{"formula": "lanthanum silver selenide (La₅AgSe₈)", "sg": "I4̄, No. 82", "case": "conduction electrons", "xc": "r2SCAN + SOC", "Seebeck coefficient at 600 K and a carrier concentration of 1e+18 cm⁻³ [μV/K]": -568, "Seebeck coefficient at 600 K and a carrier concentration of 1e+19 cm⁻³ [μV/K]": -371, "Seebeck coefficient at 600 K and a carrier concentration of 1e+20 cm⁻³ [μV/K]": -190, "Seebeck coefficient at 600 K and a carrier concentration of 1e+21 cm⁻³ [μV/K]": -88}
{"formula": "SrZn2WN4", "sg": "I-42m", "case": "holes", "xc": "HSE06 + SOC", "Seebeck coefficient at 600 K and a carrier concentration of 1e+18 cm⁻³ [μV/K]": 736, "Seebeck coefficient at 600 K and a carrier concentration of 1e+19 cm⁻³ [μV/K]": 539, "Seebeck coefficient at 600 K and a carrier concentration of 1e+20 cm⁻³ [μV/K]": 346, "Seebeck coefficient at 600 K and a carrier concentration of 1e+21 cm⁻³ [μV/K]": 186}
{"formula": "silver indium aluminum telluride (Ag₂InAlTe₄)", "sg": "I4̄, No. 82", "case": "conduction electrons", "xc": "r2SCAN + SOC", "Seebeck coefficient at 600 K and a carrier concentration of 1e+18 cm⁻³ [μV/K]": -319, "Seebeck coefficient at 600 K and a carrier concentration of 1e+19 cm⁻³ [μV/K]": -152, "Seebeck coefficient at 600 K and a carrier concentration of 1e+20 cm⁻³ [μV/K]": -95}
{"formula": "ErP", "sg": "Fm-3m", "case": "holes", "xc": "r2SCAN + SOC", "remark": "The undoped crystal's own electrons and holes change the coefficient by 10 μV/K or more up to 10²⁰ per cm³ at 300 K, up to 10²¹ at 600 K and up to 10²¹ at 900 K, and the second set's often at heavier doping and lower temperature too. Those values, of which some even have their sign reversed, hang on the overlap, and on giving electrons and holes the same relaxation time. r2SCAN can close a real gap. In the DFT code and without spin-orbit coupling, HSE06 gives these bands no gap", "Seebeck coefficient at 600 K and a carrier concentration of 1e+18 cm⁻³ [μV/K]": -9, "Seebeck coefficient at 600 K and a carrier concentration of 1e+19 cm⁻³ [μV/K]": -9, "Seebeck coefficient at 600 K and a carrier concentration of 1e+20 cm⁻³ [μV/K]": -7, "Seebeck coefficient at 600 K and a carrier concentration of 1e+21 cm⁻³ [μV/K]": 18}
{"formula": "Ag₂Ga₂GeO₆", "sg": "C2/m, No. 12", "case": "conduction electrons", "xc": "r2SCAN + SOC", "Seebeck coefficient at 600 K and a carrier concentration of 1e+18 cm⁻³ [μV/K]": -471, "Seebeck coefficient at 600 K and a carrier concentration of 1e+19 cm⁻³ [μV/K]": -277, "Seebeck coefficient at 600 K and a carrier concentration of 1e+20 cm⁻³ [μV/K]": -109}
{"formula": "calcium zinc oxide (Ca₃ZnO₄)", "sg": "P4/mmm, No. 123", "case": "holes", "xc": "HSE06 + SOC", "Seebeck coefficient at 600 K and a carrier concentration of 1e+18 cm⁻³ [μV/K]": 794, "Seebeck coefficient at 600 K and a carrier concentration of 1e+19 cm⁻³ [μV/K]": 596, "Seebeck coefficient at 600 K and a carrier concentration of 1e+20 cm⁻³ [μV/K]": 398, "Seebeck coefficient at 600 K and a carrier concentration of 1e+21 cm⁻³ [μV/K]": 202}
{"formula": "B2 rubidium bromide", "case": "conduction electrons", "xc": "HSE06 + SOC", "Seebeck coefficient at 600 K and a carrier concentration of 1e+18 cm⁻³ [μV/K]": -436, "Seebeck coefficient at 600 K and a carrier concentration of 1e+19 cm⁻³ [μV/K]": -243, "Seebeck coefficient at 600 K and a carrier concentration of 1e+20 cm⁻³ [μV/K]": -86}
{"formula": "B₂S₂O₉", "sg": "C2, No. 5", "case": "conduction electrons", "xc": "HSE06 + SOC", "Seebeck coefficient at 600 K and a carrier concentration of 1e+18 cm⁻³ [μV/K]": -524, "Seebeck coefficient at 600 K and a carrier concentration of 1e+19 cm⁻³ [μV/K]": -327, "Seebeck coefficient at 600 K and a carrier concentration of 1e+20 cm⁻³ [μV/K]": -146, "Seebeck coefficient at 600 K and a carrier concentration of 1e+21 cm⁻³ [μV/K]": -32}
{"formula": "In₅As₃S₃", "sg": "Pmm2, No. 25", "case": "conduction electrons", "xc": "r2SCAN + SOC", "remark": "The undoped crystal's own electrons and holes change the coefficient by 10 μV/K or more up to 10¹⁸ per cm³ at 900 K, and the second set's often at heavier doping and lower temperature too. Those values hang on the gap, and on giving electrons and holes the same relaxation time. r2SCAN usually makes a gap too narrow. HSE06 gives these bands a gap of 0.98 eV", "Seebeck coefficient at 600 K and a carrier concentration of 1e+18 cm⁻³ [μV/K]": -310, "Seebeck coefficient at 600 K and a carrier concentration of 1e+19 cm⁻³ [μV/K]": -138, "Seebeck coefficient at 600 K and a carrier concentration of 1e+20 cm⁻³ [μV/K]": -47}
{"formula": "protoenstatite (magnesium metasilicate)", "case": "conduction electrons", "xc": "HSE06 + SOC", "Seebeck coefficient at 600 K and a carrier concentration of 1e+18 cm⁻³ [μV/K]": -477, "Seebeck coefficient at 600 K and a carrier concentration of 1e+19 cm⁻³ [μV/K]": -282, "Seebeck coefficient at 600 K and a carrier concentration of 1e+20 cm⁻³ [μV/K]": -112}
{"formula": "potassium yttrium sulfide (KYS₂)", "sg": "R3̄m, No. 166", "case": "conduction electrons", "xc": "HSE06 + SOC", "Seebeck coefficient at 600 K and a carrier concentration of 1e+18 cm⁻³ [μV/K]": -627, "Seebeck coefficient at 600 K and a carrier concentration of 1e+19 cm⁻³ [μV/K]": -430, "Seebeck coefficient at 600 K and a carrier concentration of 1e+20 cm⁻³ [μV/K]": -237, "Seebeck coefficient at 600 K and a carrier concentration of 1e+21 cm⁻³ [μV/K]": -84}
{"formula": "barium calcium arsenide (BaCa₂As₂)", "sg": "P3̄m1, No. 164", "case": "conduction electrons", "xc": "HSE06 + SOC", "Seebeck coefficient at 600 K and a carrier concentration of 1e+18 cm⁻³ [μV/K]": -616, "Seebeck coefficient at 600 K and a carrier concentration of 1e+19 cm⁻³ [μV/K]": -418, "Seebeck coefficient at 600 K and a carrier concentration of 1e+20 cm⁻³ [μV/K]": -226, "Seebeck coefficient at 600 K and a carrier concentration of 1e+21 cm⁻³ [μV/K]": -76}
{"formula": "DyCuPb", "sg": "P63mc", "case": "holes", "xc": "r2SCAN + SOC", "remark": "The undoped crystal's own electrons and holes change the coefficient by 10 μV/K or more up to 10²⁰ per cm³ at 300 K, up to 10²⁰ at 600 K and up to 10²¹ at 900 K, and the second set's often at heavier doping and lower temperature too. Those values, of which some even have their sign reversed, hang on the overlap, and on giving electrons and holes the same relaxation time. r2SCAN can close a real gap. In the DFT code and without spin-orbit coupling, HSE06 gives these bands no gap", "Seebeck coefficient at 600 K and a carrier concentration of 1e+18 cm⁻³ [μV/K]": -27, "Seebeck coefficient at 600 K and a carrier concentration of 1e+19 cm⁻³ [μV/K]": -27, "Seebeck coefficient at 600 K and a carrier concentration of 1e+20 cm⁻³ [μV/K]": -26, "Seebeck coefficient at 600 K and a carrier concentration of 1e+21 cm⁻³ [μV/K]": 11}
{"formula": "HfZrO₄ (HZO)", "sg": "P4̄m2, No. 115", "case": "conduction electrons", "xc": "HSE06 + SOC", "Seebeck coefficient at 600 K and a carrier concentration of 1e+18 cm⁻³ [μV/K]": -622, "Seebeck coefficient at 600 K and a carrier concentration of 1e+19 cm⁻³ [μV/K]": -426, "Seebeck coefficient at 600 K and a carrier concentration of 1e+20 cm⁻³ [μV/K]": -244, "Seebeck coefficient at 600 K and a carrier concentration of 1e+21 cm⁻³ [μV/K]": -135}
{"formula": "zinc beryllium oxide (ZnBeO₂)", "sg": "I4̄2d, No. 122", "case": "conduction electrons", "xc": "r2SCAN + SOC", "Seebeck coefficient at 600 K and a carrier concentration of 1e+18 cm⁻³ [μV/K]": -461, "Seebeck coefficient at 600 K and a carrier concentration of 1e+19 cm⁻³ [μV/K]": -267, "Seebeck coefficient at 600 K and a carrier concentration of 1e+20 cm⁻³ [μV/K]": -102}
{"formula": "La₂Ag₂O₂TeSe", "sg": "P4mm, No. 99", "case": "conduction electrons", "xc": "r2SCAN + SOC", "Seebeck coefficient at 600 K and a carrier concentration of 1e+18 cm⁻³ [μV/K]": -438, "Seebeck coefficient at 600 K and a carrier concentration of 1e+19 cm⁻³ [μV/K]": -246, "Seebeck coefficient at 600 K and a carrier concentration of 1e+20 cm⁻³ [μV/K]": -93, "Seebeck coefficient at 600 K and a carrier concentration of 1e+21 cm⁻³ [μV/K]": -58}
{"formula": "yttrium silver telluride (YAg₃Te₃)", "sg": "R3̄, No. 148", "case": "holes", "xc": "r2SCAN + SOC", "Seebeck coefficient at 600 K and a carrier concentration of 1e+18 cm⁻³ [μV/K]": 482, "Seebeck coefficient at 600 K and a carrier concentration of 1e+19 cm⁻³ [μV/K]": 294, "Seebeck coefficient at 600 K and a carrier concentration of 1e+20 cm⁻³ [μV/K]": 165, "Seebeck coefficient at 600 K and a carrier concentration of 1e+21 cm⁻³ [μV/K]": 61}
{"formula": "Ag₂GeSiTe₄", "sg": "Fmm2, No. 42", "case": "holes", "xc": "HSE06 + SOC", "Seebeck coefficient at 600 K and a carrier concentration of 1e+18 cm⁻³ [μV/K]": 383, "Seebeck coefficient at 600 K and a carrier concentration of 1e+19 cm⁻³ [μV/K]": 333, "Seebeck coefficient at 600 K and a carrier concentration of 1e+20 cm⁻³ [μV/K]": 177, "Seebeck coefficient at 600 K and a carrier concentration of 1e+21 cm⁻³ [μV/K]": 86}
{"formula": "Mg₂InSbN₄", "sg": "Pmn2₁, No. 31", "case": "conduction electrons", "xc": "HSE06 + SOC", "Seebeck coefficient at 600 K and a carrier concentration of 1e+18 cm⁻³ [μV/K]": -373, "Seebeck coefficient at 600 K and a carrier concentration of 1e+19 cm⁻³ [μV/K]": -186, "Seebeck coefficient at 600 K and a carrier concentration of 1e+20 cm⁻³ [μV/K]": -59}
{"formula": "YZnF5", "sg": "C2/c", "case": "holes", "xc": "r2SCAN + SOC", "Seebeck coefficient at 600 K and a carrier concentration of 1e+18 cm⁻³ [μV/K]": 738, "Seebeck coefficient at 600 K and a carrier concentration of 1e+19 cm⁻³ [μV/K]": 540, "Seebeck coefficient at 600 K and a carrier concentration of 1e+20 cm⁻³ [μV/K]": 342, "Seebeck coefficient at 600 K and a carrier concentration of 1e+21 cm⁻³ [μV/K]": 144}
{"formula": "Ba₂CaC₆O₆N₆", "sg": "R3̄, No. 148", "case": "conduction electrons", "xc": "HSE06 + SOC", "Seebeck coefficient at 600 K and a carrier concentration of 1e+18 cm⁻³ [μV/K]": -796, "Seebeck coefficient at 600 K and a carrier concentration of 1e+19 cm⁻³ [μV/K]": -597, "Seebeck coefficient at 600 K and a carrier concentration of 1e+20 cm⁻³ [μV/K]": -399, "Seebeck coefficient at 600 K and a carrier concentration of 1e+21 cm⁻³ [μV/K]": -202}
{"formula": "Cd₂SnSiP₄", "sg": "I4̄, No. 82", "case": "conduction electrons", "xc": "r2SCAN + SOC", "Seebeck coefficient at 600 K and a carrier concentration of 1e+18 cm⁻³ [μV/K]": -458, "Seebeck coefficient at 600 K and a carrier concentration of 1e+19 cm⁻³ [μV/K]": -282, "Seebeck coefficient at 600 K and a carrier concentration of 1e+20 cm⁻³ [μV/K]": -160, "Seebeck coefficient at 600 K and a carrier concentration of 1e+21 cm⁻³ [μV/K]": -81}
{"formula": "CsH2PO4", "sg": "P21", "case": "electrons", "xc": "r2SCAN + SOC", "Seebeck coefficient at 600 K and a carrier concentration of 1e+18 cm⁻³ [μV/K]": -488, "Seebeck coefficient at 600 K and a carrier concentration of 1e+19 cm⁻³ [μV/K]": -293, "Seebeck coefficient at 600 K and a carrier concentration of 1e+20 cm⁻³ [μV/K]": -120}
{"formula": "zirconium selenide (ZrSe₅)", "sg": "Cmcm, No. 63", "case": "holes", "xc": "HSE06 + SOC", "Seebeck coefficient at 600 K and a carrier concentration of 1e+18 cm⁻³ [μV/K]": 16, "Seebeck coefficient at 600 K and a carrier concentration of 1e+19 cm⁻³ [μV/K]": 167, "Seebeck coefficient at 600 K and a carrier concentration of 1e+20 cm⁻³ [μV/K]": 89}
{"formula": "tantalum iron phosphide (TaFeP)", "sg": "Pnma, No. 62", "case": "holes", "xc": "r2SCAN + SOC", "remark": "The undoped crystal's own electrons and holes change the coefficient by 10 μV/K or more up to 10²¹ per cm³ at 300 K, up to 10²¹ at 600 K and up to 10²¹ at 900 K, and the second set's often at heavier doping and lower temperature too. Those values, of which some even have their sign reversed, hang on the overlap, and on giving electrons and holes the same relaxation time. r2SCAN can close a real gap. HSE06 gives these bands no gap", "Seebeck coefficient at 600 K and a carrier concentration of 1e+18 cm⁻³ [μV/K]": -6, "Seebeck coefficient at 600 K and a carrier concentration of 1e+19 cm⁻³ [μV/K]": -6, "Seebeck coefficient at 600 K and a carrier concentration of 1e+20 cm⁻³ [μV/K]": -5, "Seebeck coefficient at 600 K and a carrier concentration of 1e+21 cm⁻³ [μV/K]": -3}
{"formula": "InTeS", "sg": "P2₁/c, No. 14", "case": "conduction electrons", "xc": "r2SCAN + SOC", "remark": "The undoped crystal's own electrons and holes change the coefficient by 10 μV/K or more up to 10¹⁹ per cm³ at 300 K, up to 10²⁰ at 600 K and up to 10²⁰ at 900 K, and the second set's often at heavier doping and lower temperature too. Those values, of which some even have their sign reversed, hang on the gap, and on giving electrons and holes the same relaxation time. r2SCAN usually makes a gap too narrow. HSE06 gives these bands a gap of 0.46 eV", "Seebeck coefficient at 600 K and a carrier concentration of 1e+18 cm⁻³ [μV/K]": 27, "Seebeck coefficient at 600 K and a carrier concentration of 1e+19 cm⁻³ [μV/K]": -18, "Seebeck coefficient at 600 K and a carrier concentration of 1e+20 cm⁻³ [μV/K]": -120}
{"formula": "TbH₂Br", "sg": "R3̄m, No. 166", "case": "conduction electrons", "xc": "HSE06 hybrid DFT", "Seebeck coefficient at 600 K and a carrier concentration of 1e+18 cm⁻³ [μV/K]": -736, "Seebeck coefficient at 600 K and a carrier concentration of 1e+19 cm⁻³ [μV/K]": -538, "Seebeck coefficient at 600 K and a carrier concentration of 1e+20 cm⁻³ [μV/K]": -343, "Seebeck coefficient at 600 K and a carrier concentration of 1e+21 cm⁻³ [μV/K]": -164}
{"formula": "Rb₂Mg(H₂P₂O₇)₂·2H₂O", "sg": "P1̄, No. 2", "case": "holes", "xc": "HSE06 + SOC", "remark": "The holes are so heavy that they may hop rather than move in bands, which the calculation assumes", "Seebeck coefficient at 600 K and a carrier concentration of 1e+18 cm⁻³ [μV/K]": 817, "Seebeck coefficient at 600 K and a carrier concentration of 1e+19 cm⁻³ [μV/K]": 618, "Seebeck coefficient at 600 K and a carrier concentration of 1e+20 cm⁻³ [μV/K]": 420, "Seebeck coefficient at 600 K and a carrier concentration of 1e+21 cm⁻³ [μV/K]": 218}
{"formula": "elpasolite Cs2NaYBr6", "sg": "Fm-3m", "case": "electrons", "xc": "r2SCAN + SOC", "Seebeck coefficient at 600 K and a carrier concentration of 1e+18 cm⁻³ [μV/K]": -753, "Seebeck coefficient at 600 K and a carrier concentration of 1e+19 cm⁻³ [μV/K]": -554, "Seebeck coefficient at 600 K and a carrier concentration of 1e+20 cm⁻³ [μV/K]": -357, "Seebeck coefficient at 600 K and a carrier concentration of 1e+21 cm⁻³ [μV/K]": -166}
{"formula": "magnesium zinc telluride (Mg₂ZnTe₃)", "sg": "Cc, No. 9", "case": "conduction electrons", "xc": "HSE06 + SOC", "Seebeck coefficient at 600 K and a carrier concentration of 1e+18 cm⁻³ [μV/K]": -359, "Seebeck coefficient at 600 K and a carrier concentration of 1e+19 cm⁻³ [μV/K]": -176, "Seebeck coefficient at 600 K and a carrier concentration of 1e+20 cm⁻³ [μV/K]": -91}
{"formula": "Pr(OH)₃ (praseodymium hydroxide)", "sg": "P6₃/m, No. 176", "case": "holes", "xc": "r2SCAN + SOC", "Seebeck coefficient at 600 K and a carrier concentration of 1e+18 cm⁻³ [μV/K]": 648, "Seebeck coefficient at 600 K and a carrier concentration of 1e+19 cm⁻³ [μV/K]": 450, "Seebeck coefficient at 600 K and a carrier concentration of 1e+20 cm⁻³ [μV/K]": 259, "Seebeck coefficient at 600 K and a carrier concentration of 1e+21 cm⁻³ [μV/K]": 114}
{"formula": "Sr2GeO4", "sg": "P21/c", "case": "holes", "xc": "HSE06 + SOC", "remark": "The holes are so heavy that they may hop rather than move in bands, which the calculation assumes", "Seebeck coefficient at 600 K and a carrier concentration of 1e+18 cm⁻³ [μV/K]": 804, "Seebeck coefficient at 600 K and a carrier concentration of 1e+19 cm⁻³ [μV/K]": 605, "Seebeck coefficient at 600 K and a carrier concentration of 1e+20 cm⁻³ [μV/K]": 407, "Seebeck coefficient at 600 K and a carrier concentration of 1e+21 cm⁻³ [μV/K]": 204}